DFT results

Calculations on Ti₃NbCu₂Al₆ [R3m] with hybrid DFT (HSE06) yield a formation energy of -0.41 eV/atom.
With r²SCAN+D3(BJ), we obtain for ZnSiO₃ (zinc metasilicate) [R3c] a hole mass (harmonic mean over directions) of 1.980 m_e.
With DFT-PBEsol, we obtain for YRhC₂ [Amm2] a volume of 13.0 Å³/atom.
With DFT-PBEsol, we obtain for W₂CuPt [Pmmm] a volume of 14.4 Å³/atom.
With PET-OMAD-S (machine-learned potential), we obtain for Ba₃Ti₂S₇ [I4/mmm] (at 2 GPa) a lowest optical phonon at the zone centre (negative if imaginary) of 20.85 cm⁻¹.
Calculations on Sc₃Zn [I4/mmm] with DFT-PBEsol (remark: without LO-TO splitting) yield a highest zone-center phonon of 274 cm-1.
With TM, we obtain for YZrAs2 [R-3m] a density of states within about 0.2 eV of the Fermi level of 0.417 states/eV per atom and a mean Fermi velocity of 5.898 10⁵ m/s.
With DFT (r2SCAN), we obtain for Ge7C [Cm] a volume of 19.9 Å³/atom.
Calculations on Zr₂CSb [P6₃/mmc] with r²SCAN+SOC yield a theoretical band gap of 0.00 eV.
Calculations on GaAlAsSb [P3m1] with PET-OMAD-S (machine-learned potential) (remark: without LO-TO splitting) yield a highest zone-center phonon of 319 cm-1.
With r²SCAN+D3(BJ), we obtain for β-SrHN (remark: without LO-TO splitting) a highest zone-center phonon of 3330 cm-1.
Calculations on CdS (cadmium sulfide) [P4₂/mnm] (-2.4% uniaxial strain along [110]) with GW (G0W0@HSE06) yield a theoretical smallest direct gap of 2.537 eV. In the lab, unstrained CdS (wurtzite, P63mc) shows a band gap of 2.42 eV (at Γ).
Calculations on Mg₂As₂S₄BrCl [Cm] with MACE-MPA-0 (machine-learned potential) yield a lowest optical phonon at the zone centre (negative if imaginary) of 44.61 cm⁻¹.
Calculations on ordered Ge₀.₅Si₂.₅C [Amm2] with DFT (r2SCAN) yield a formation energy of 0.30 eV/atom.
Calculations on K₅AuSb₂ [R3̄m] with TPSSh yield a theoretical smallest direct gap of 1.666 eV.
Calculations on 2H-NbS2 [P63/mmc] (+6.75% shear strain between [1-100] and [0001]) with rVV10 yield a lowest optical phonon at the zone centre (negative if imaginary) of 21.34 cm⁻¹.
With DFT (r2SCAN), we obtain for Au₄Ca₄Bi₃Sb [P4̄3m] a formation energy of -0.84 eV/atom.
Calculations on Sb₆S₃Se₂Te₄ [Cm] with optB88-vdW yield a formation energy of -0.20 eV/atom.
With DFT-PBEsol, we obtain for CdGa₂O₄ (cadmium gallate) [Fd3̄m] (on the lattice of CdIn2O4) (remark: doubtful) a static dielectric constant of 25.6.
With DFT-PBEsol, we obtain for Sr₅Mg₃Ge₄ [P4̄3m] a bulk modulus of 35 GPa.
Calculations on InAl2BSb4 [P3m1] with hybrid DFT (HSE06) yield a density of states within about 0.2 eV of the Fermi level of 0.039 states/eV per atom.
With DD-r²SCANH, we obtain for PdSnS₄ [C2/m] a theoretical band gap of 1.04 eV.
Calculations on Ti2AlN [P63/mmc] (+0.5% biaxial strain in the (0001) plane) with MS-B86bl yield a volume of 13.3 Å³/atom.
With OFR2, we obtain for PtNiO₄ [P2/m] (remark: doubtful: it includes the strain energy of another functional's geometry) a formation energy of -0.70 eV/atom.